Computed values

## an α-In2Se3-type monolayer of Ga2S3, at -4% biaxial strain, uniform polarization reversal at fixed lattice, starting with the fourfold metal below and sixfold above, s is the path length over all atoms
r2SCAN+rVV10 results
remark: not checked against measurements
electrostatic potential difference Δφ at reaction coordinate s = 0.29 Å, vacuum above minus below: -1.66 V
electrostatic potential difference Δφ at reaction coordinate s = 0.59 Å, vacuum above minus below: -1.58 V
electrostatic potential difference Δφ at reaction coordinate s = 0.9 Å, vacuum above minus below: -1.43 V
electrostatic potential difference Δφ at reaction coordinate s = 1.22 Å, vacuum above minus below: -1.22 V
electrostatic potential difference Δφ at reaction coordinate s = 1.55 Å, vacuum above minus below: -0.87 V
electrostatic potential difference Δφ at reaction coordinate s = 1.85 Å, vacuum above minus below: -0.52 V

## In₂S₃ monolayer (α-In₂Se₃ prototype), at -4% biaxial strain, uniform polarization reversal at fixed lattice, starting with the fourfold metal below and sixfold above, s is the path length over all atoms
r2SCAN+rVV10 results
remark: not checked against measurements
electrostatic potential difference Δφ at reaction coordinate s = 0.29 Å, vacuum above minus below: -1.66 V
electrostatic potential difference Δφ at reaction coordinate s = 0.66 Å, vacuum above minus below: -1.56 V
electrostatic potential difference Δφ at reaction coordinate s = 0.89 Å, vacuum above minus below: -1.45 V
electrostatic potential difference Δφ at reaction coordinate s = 1.19 Å, vacuum above minus below: -1.23 V
electrostatic potential difference Δφ at reaction coordinate s = 1.49 Å, vacuum above minus below: -0.94 V
electrostatic potential difference Δφ at reaction coordinate s = 1.8 Å, vacuum above minus below: -0.59 V